Computed values

- Y-doped rocksalt Ga0.75Sc0.25N with 16.7% of the cation sites substituted, fully relaxed, single Ga28Sc12Y8N48 SQS: GGA-PBEsol (remark: the same calculation in r2SCAN+rVV10 missed its lab check) E − E_wz 255.6 meV per formula unit
- Gd-doped rocksalt Al0.83Sc0.17N with 8.33% of the cation sites substituted, fully relaxed, single Al36Sc8Gd4N48 SQS: r²SCAN (remark: the same calculation in r2SCAN+rVV10 missed its lab check) E − E_wz 309.7 meV per formula unit
- B-doped rocksalt AlN with 8.33% of the cation sites substituted, fully relaxed, single Al44B4N48 SQS: r2SCAN+rVV10 (remark: this method missed its lab check) E − E_wz 373.1 meV per formula unit
- layered hexagonal (held flat) AlN with Y on 41.7% of the cation sites, stress-free, one quasi-random Al28Y20N48 cell: GGA-PBEsol (remark: not checked against measurements) E − E_wz 123.5 meV per formula unit
- h-BN-like ZnO with 33.3% Ca substitution on the cation sublattice, layers constrained to be planar, fully relaxed, single Zn32Ca16O48 SQS: r2SCAN+rVV10 (remark: not checked against measurements) E − E_wz 51.4 meV per formula unit
- zinc blende GaN with Ca on 25% of the cation sites and Hf on 25% of the cation sites, stress-free, one quasi-random Ga24Ca12Hf12N48 cell: r²SCAN (remark: not checked against measurements) E − E_wz 105.2 meV per formula unit
- rock-salt AlN co-doped with 4.17 at.% Zn and 4.17 at.% Zr (cation basis), fully relaxed, single Al44Zn2Zr2N48 SQS: GGA-PBEsol (remark: the same calculation in r2SCAN+rVV10 missed its lab check) E − E_wz 222.9 meV per formula unit
- zinc blende Al0.75Sc0.25N with In on 2.08% of the cation sites, stress-free, one quasi-random Al35Sc12InN48 cell: HSE06 on r2SCAN+rVV10 geometries (remark: not checked against measurements) E − E_wz 102.9 meV per formula unit